Simulation summary

Formula, Symmetry, System, Functional, Remark, Result
splitting of chemisorbed Ir(CH2CHCCH2) into a iridium adatom and adsorbed CH2CHCCH2 on Ir(211), -, -, harmonic transition-state theory on rev-vdW-DF2, this method missed its lab check on barriers; the saddle is mainly another motion than the bond's breaking, "log10 k_f(200 °C) in s⁻¹ 2.9; log10 k_f(300 °C) in s⁻¹ 4.7; log10 k_f(400 °C) in s⁻¹ 6.0; log10(k_rev/s⁻¹) at 300 °C, per site at unit coverages 5.3"
amorphous SiO2 with 4.1 OH per 100 Å² of surface, -, "reaction O-H* + Ru(chd)(CO)3 → O-Ru(CO)3(chd·H)* (Ru(chd)(CO)3 = tricarbonyl(1,3-cyclohexadiene)ruthenium) at a full inhibitor layer of trimethoxy(propyl)silane (bound by Si(nPr)(OMe)3 + H* → SiC5H13O2* + CH4O; 2.8 per nm²), less one molecule per cell,, 1.45 nm² periodic slab model", HSE06-D3(BJ)//r2SCAN+rVV10, not checked against measurements; one patch of a glass that a learned potential made; the slab has a lower form, "transition-state energy referenced to the reactants at infinite separation 1.08 eV; activation energy from the adsorbed state 1.85 eV; E_TS(inhibited) − E_TS(uninhibited), each at its best site 1.22 eV; reaction energy from the separated reactants to the adsorbed products 0.86 eV"
hexagonal Ru (ruthenium), P63/mmc, monovacancy (VRu), r2SCAN + defect scattering theory, -, "orientationally averaged specific residual resistivity (dilute limit) 6.86 μΩ cm per at.%; residual resistivity increase per at.% of defects along [100], dilute limit 7.28 μΩ cm per at.%; Δρ_0,c per at.% in the dilute limit 6.01 μΩ cm per at.%"
β-gallium oxide, -, "Te-for-O substitution (TeO), O site in a shell of 4 Ga, mean radius 2.01 Å, charge states +6 and +5 with net moments of 0 μB and 1 μB respectively, the +5 state being metastable", HSE06, it has rearranged away from the named sites; the same atoms are lower as another defect; one charge is never the lowest (negative U); an unsure charge correction; one vibration describes it poorly; such values missed their lab check, Huang–Rhys S of the final charge state +6 after a vertical transition at the geometry of charge state +5 37; effective phonon frequency ħΩ for charge state +6 in the +6/+5 configuration coordinate diagram 49 meV; effective phonon frequency ħΩ for charge state +5 in the +6/+5 configuration coordinate diagram 34 meV
AlN (aluminum nitride), -, "Al vacancy complexed with a Be-for-Al substitution (VAl–BeAl), spin magnetic moments of 1 and 0 μB in charge states +1 and 0, respectively, metastable in charge state 0", r2SCAN, the same atoms are lower as another defect; such energies were too low in their lab check, "E_em for electron capture at q = +1 (vertical, if radiative) 3.21 eV; E_opt (vertical), electron photoionization to the conduction band from charge 0 4.36 eV; vertical luminescence energy for valence-band hole capture, initial defect charge 0 0.54 eV; Franck-Condon photoionization energy for hole release from charge +1 1.69 eV"
interstitial Ru in amorphous Mo2C, -, "largest-void insertion with ionic relaxation, mean of the per-site values", r2SCAN, this method missed its lab check; a learned potential made the glass; single hops understate the barrier to diffusion, E_m of the easiest single hop 2.19 eV; solution energy at the transition state of the lowest-barrier hop (bulk Ru reference) 3.08 eV
an adlayer of atomic Ti on Si-terminated C54-TiSi2(111), -, 1.36 nm² cell, RPBE//rev-vdW-DF2, not checked against measurements; lies above a mixture of thinner and denser layers in rev-vdW-DF2; the program warned about an electronic state, "average formation energy per adsorbate at a coverage of 4.4 nm⁻², relative to bulk Ti -0.15 eV"
RhAl(110) slab with one Pt atom substituted at the Rh site 4.3 Å below its Al/Rh-terminated surface, -, -, BEEF-vdW on rescaled rev-vdW-DF2 geometries, the same calculation in rev-vdW-DF2 missed its lab check on pure metals, "substitutional formation energy E_form (Pt supplied by solid platinum, Rh removed to solid rhodium) 0.36 eV"